Computed values

Within WC, the rubidium iridium sulfide RbIrS2 (R-3m) is found to have a mean atomic volume of 20.5 Å³ per atom.
NbRuCo2 intermetallic (P4/mmm) was studied in HSE12s (remark: without LO-TO splitting), where its top zone-centre optical mode equals 277 cm⁻¹.
Within DFT (r2SCAN), HfZrSn intermetallic (I4mm) (fixed HfNbSn cell) is found to have an average nearest-neighbor distance ⟨d_NN⟩ of 2.975 angstrom and a mean Zr-site bond distance (CN = 10) of 3.018 angstrom.
Within MN12-SX, Zr2Cu2GeSiP2 (P-4m2) is found to have a D(E) averaged from about 0.2 eV below to about 0.2 eV above E_F of 0.079 states/eV per atom.